First-principles data

At the PBEsol level, NaCl-type barium sulphide(110) (11.4 Å thick film) shows a CBM depth below vacuum of 2.20 eV. Experimentally, BaS (cubic, Fm-3m) has an electron affinity of 0.84 eV (800 K).
At the PBE+D3(BJ) level, TaMoS4 (space group Pm) shows a lattice parameter a of 5.612 angstrom, a lattice parameter b of 3.234 angstrom, a cell length c of 6.170 angstrom, a theoretical density of 6.311 g/cc, a mean NN distance of 2.420 angstrom and an angle β between the conventional lattice vectors a and c of 107.8 °.
According to PBEsol, AgCuGa2O4(11-20) (space group P-6m2) (4.5 Å thick film) has an E_vac − E_VBM of 4.75 eV.
At the MACE-MPA-0 (machine-learned potential) level, BaSrHfTiO6 (space group F-43m) shows a G_H of 97.52 GPa, an isotropic Young's modulus in the Voigt–Reuss–Hill (VRH) scheme of 244.6 GPa, a Γ-point frequency of the computational cell's topmost phonon branch of 780.2 cm-1, a Poisson's ratio ν_H in the Hill approximation of 0.254, a longitudinal acoustic velocity (polycrystalline average) of 6.649 km/s and an aggregate shear-wave velocity V_S of 3.818 km/s.